Crystal  Space group  System  Method  Remark  Result
parallel bilayer of boron phosphide on MoS2 in AbA Ca stacking  -  stacking order: bottom → top, anions: uppercase, in-plane lattices: strained to match  HSE06 on r²SCAN+rVV10 geometries  not checked against measurements  computed E_gap 1.3 eV
tetragonal (P42/nmc) HfO2 with Al on 12.5% of the cation sites and compensating vacancies on 3.12% of the O sites, with the dopants filling adjacent cation planes in turn, normal to the polar phase's a axis  -  fully relaxed Hf28Al4O62 supercell  HSE06 hybrid DFT  not checked against measurements; the tetragonal cell is distorted, and is tetragonal only on average  computed E_gap (counting any defect levels) 6.1 eV
a stack of α-In2Se3-type Ga2Se3 (fourfold side down), α-In2Se3-type Ga2Se3 (fourfold side down) and α-In2Se3-type Ga2Se3 (fourfold side up) (bottom to top) in AbBcA BaAcB AcBbA stacking  -  sites lettered from the bottom, anions in capitals  DFT-LDA  not checked against measurements; rough, as the gap is nearly or fully closed  computed E_gap 0.1 eV
anatase-structured TiO2–HfO2 ordered as a (001) superlattice  -  bilayer period of 3 + 1 cation planes, mechanically free, symmetry C2  HSE06 on r²SCAN+rVV10 geometries  not checked against measurements; its symmetry isn't settled  computed E_gap 3.7 eV
tetragonal (P42/nmc) Hf0.5Zr0.5O2 co-doped with Y on 3.12% and Ga on 3.12% of the cation sites, with compensating vacancies on 1.56% of the O sites  -  no applied stress, one SQS realization with cell contents Hf15Zr15YGaO63  HSE06 hybrid DFT  not checked against measurements; the tetragonal cell is distorted, and is tetragonal only on average  computed E_gap (counting any defect levels) 5.8 eV
perovskite SrTiO3  -  (111) film at +3% biaxial strain, space group Cc  DFT-LDA  not checked against measurements  computed E_gap 2.1 eV
wurtzite AlN co-doped with Zn (25% of cation sites) and Ta (12.5% of cation sites)  -  no applied stress, one SQS realization with cell contents Al30Zn12Ta6N48  HSE06 on r²SCAN+rVV10 geometries  this method missed its lab check  computed E_gap (counting any defect levels) 2.3 eV
rutile TiO2 with 2 Sc for Ti and 1 Mo for Ti in 8 formula units  -  lowest arrangement found, stress-free, space group Imm2  HSE06 on r²SCAN+rVV10 geometries  not checked against measurements  computed E_gap 3.4 eV
Lu-doped wurtzite Al0.75Sc0.25N with Lu on 12.5% of cation sites  -  no applied stress, one quasirandom Al30Sc12Lu6N48 supercell, single-domain homogeneous reversal by way of the h-BN-type structure  HSE06 on r²SCAN+rVV10 geometries  -  computed E_gap (at the transition state) 2.8 eV
perovskite SrTiO3 with 2 Sr replaced by Ba in a supercell of 8 formula units  -  one quasirandom arrangement, vanishing stress tensor, sp. gr. Cm  DD-PBE0 on r²SCAN+rVV10 geometries  not checked against measurements  computed E_gap 3.4 eV
perovskite SrTiO3 with 2 Nd for Sr and 1 Sr vacancy in 4 formula units  -  lowest arrangement found, stress-free, space group Cm  r²SCAN+rVV10  not checked against measurements; 4f levels left out  computed E_gap 2.6 eV
wurtzite Al0.67Sc0.33N with Ca on 6.25% of the cation sites and compensating vacancies on 2.08% of the N sites  -  stress-free, one quasi-random Al29Sc16Ca3N47 cell  HSE06 hybrid DFT  this method missed its lab check  computed E_gap (counting any defect levels) 3.5 eV
vanadium fluoride VF4  P21/c  -  optB88-vdW//rev-vdW-DF2  has imaginary modes; open d shells are described poorly without a U; on a k-mesh that can miss the band edges  computed E_gap 0.9 eV
vacancy-compensated Ba-doped Pca2₁ Hf0.25Zr0.75O2, Ba on 6.25% of cation sites and vacancies on 3.12% of O sites  -  no applied stress, one SQS realization with cell contents Zr23Hf7Ba2O62  HSE06 hybrid DFT  not checked against measurements  computed E_gap (counting any defect levels) 5.3 eV
rocksalt-structured GaN with substitutional Sc at a cation fraction of 29.2%  -  no applied stress, one SQS realization with cell contents Ga34Sc14N48  HSE06 on r²SCAN+rVV10 geometries  this method missed its lab check  computed E_gap (counting any defect levels) 3.2 eV
Ca+Ge co-substituted AlN in the zinc blende structure (cation site fractions: Ca 8.33%, Ge 8.33%)  -  no applied stress, one SQS realization with cell contents Al40Ca4Ge4N48  HSE06 on r²SCAN+rVV10 geometries  this method missed its lab check  computed E_gap (counting any defect levels) 3.5 eV
monoclinic (P21/c) ZrO2 with Ce on 12.5% of the cation sites, with the dopants filling adjacent cation planes in turn, normal to the polar phase's b axis  -  stress-free, Zr28Ce4O64 cell  HSE06 hybrid DFT  not checked against measurements  computed E_gap (counting any defect levels) 4.1 eV
polar orthorhombic (Pca21) ZrO2 with Si on 6.25% of the cation sites  -  (111) film with ε_xx = ε_yy = -2% in the film plane, one Zr30Si2O64 SQS supercell, homogeneous reversal via space group Pbcm, O atoms traversing the cation planes  HSE06 on r²SCAN+rVV10 geometries  the polar phase is strongly distorted  computed E_gap (at the transition state) 5.4 eV
(21-30)-plane 180° domain wall of wz-GaN  -  array of kinks spaced 2.5 cells apart on an IDB*, wall moves as the kinks move, -2% equibiaxial strain in the (0001) plane  r²SCAN+rVV10  not checked against measurements; small changes of the gap are unreliable  computed E_gap (of a single domain, on the supercell's k-mesh) 2.4 eV; computed E_gap (with the walls, on the supercell's k-mesh) 2.5 eV; valence band maximum relative to that of a single domain -0.02 eV; change in conduction band minimum from the single-domain value 0.05 eV
Gd-doped layered hexagonal AlN (16.7% of cation sites, layers held flat)  -  lattice-matched in plane to wurtzite (0001), biaxially strained by +1%, one SQS supercell (Al40Gd8N48)  HSE06 on r²SCAN+rVV10 geometries  this method missed its lab check; 4f levels left out  computed E_gap (counting any defect levels) 3.0 eV
HfO2 in the tetragonal P42/nmc phase with 6.25% titanium substitution on the cation sublattice  -  epitaxial constraint: polar phase (001), biaxial strain -1%, orientation of lowest energy for this phase, 1 SQS, Hf30Ti2O64  HSE06 on r²SCAN+rVV10 geometries  not checked against measurements; the tetragonal cell is distorted, and is tetragonal only on average  computed E_gap (counting any defect levels) 5.0 eV
layered hexagonal (held flat) Al0.75Sc0.25N with P on 8.33% of the anion sites  -  no applied stress, one SQS realization with cell contents Al36Sc12P4N44  HSE06 on r²SCAN+rVV10 geometries  this method missed its lab check  computed E_gap (counting any defect levels) 2.1 eV
polar orthorhombic (Pca21) Hf0.5Zr0.5O2 with Gd on 6.25% of the cation sites and compensating vacancies on 1.56% of the O sites  -  clamped to the polar phase's (001) plane at -2% biaxial strain, in its own lowest orientation, one quasi-random Hf15Zr15Gd2O63 cell  HSE06 on r²SCAN+rVV10 geometries  not checked against measurements; 4f levels left out  computed E_gap (counting any defect levels) 4.9 eV
wurtzite AlN with Mg on 16.7% of the cation sites and Ta on 8.33% of the cation sites  -  (0001) film at -2% biaxial strain, one quasi-random Al36Mg8Ta4N48 cell  HSE06 on r²SCAN+rVV10 geometries  this method missed its lab check  computed E_gap (counting any defect levels) 3.0 eV